* the reaction Ru(hfac)2* + O* → Ru(CF3C(O)CC(CF3)O)(hfac)* + OH* on Ru(0001), hfac: hexafluoroacetylacetonate: r2SCAN+rVV10//rev-vdW-DF2 (remark: the same calculation in rev-vdW-DF2 missed its lab check) E_act vs. separately adsorbed reactants 2.24 eV
* the reaction AlH(CH3)2Br* + TaBr4* → Al(CH3)2Br* + TaHBr4* on Al-terminated Al3Ta(110): RPBE//rev-vdW-DF2 (remark: close to its periodic image, so may depend on the cell's size; the barrier may be too low, as DFT didn't follow the whole path; a much lower path may exist) E_act vs. separately adsorbed reactants 2.73 eV
* reaction MoO2Cl2* + Si* → MoO2Cl* + SiCl* on the Mo(321) surface: optB88-vdW//rev-vdW-DF2 (remark: the same calculation in rev-vdW-DF2 missed its lab check) E_act vs. separately adsorbed reactants 1.15 eV
* reaction Ti(N(CH3)2)2Cl* + AlH3Cl* → TiH(N(CH3)2)2Cl* + AlH2Cl* on Al-terminated γ-TiAl(110): optB88-vdW//rev-vdW-DF2 (remark: the same calculation in rev-vdW-DF2 missed its lab check; a bond is so stretched that an adsorbate may be little more than its pieces) E_act vs. separately adsorbed reactants 0.37 eV
* the reaction Ir(MeCp)* + O* → Ir(cyclo[C(CH2)CHCHCHCH])* + OH* on Ir(211): rev-vdW-DF2 (remark: this method missed its lab check) E_act vs. separately adsorbed reactants 1.15 eV
* the reaction Rh(CH2CHCH2)* + O* → Rh* + CH2CHCH2O* on Rh(111): RPBE//rev-vdW-DF2 (remark: the saddle is only one stage's, and another may be higher; DFT didn't follow the whole path) E_act vs. separately adsorbed reactants 2.12 eV
* the reaction Al(C2H5)3Cl* + Ti(CH3)Cl2* → Al(C2H5)2Cl* + Ti(C2H5)(CH3)Cl2* on Al-terminated Al3Ti(110): r2SCAN+rVV10//rev-vdW-DF2 (remark: the same calculation in rev-vdW-DF2 missed its lab check; may include the slab's own magnetism; the saddle is only one stage's, and another may be higher; the barrier may be too low, as DFT didn't follow the whole path; DFT didn't follow the whole path) E_act vs. separately adsorbed reactants 0.52 eV
* the reaction Si2H6* + Cl* → SiH3SiH2* + HCl* on Ru/Si-terminated CsCl-type RuSi(110): RPBE//rev-vdW-DF2 (remark: an adsorbate has partly split) E_act vs. separately adsorbed reactants 0.73 eV
* reaction SiH4* + Br* → SiH3* + HBr* on Si-terminated tetragonal MoSi2(112): rev-vdW-DF2 (remark: this method missed its lab check) E_act vs. separately adsorbed reactants 1.33 eV
* reaction CH2CN* + O* → CHCN* + OH* on the Cu(111) surface: optB88-vdW//rev-vdW-DF2 (remark: the same calculation in rev-vdW-DF2 missed its lab check) E_act vs. separately adsorbed reactants 0.90 eV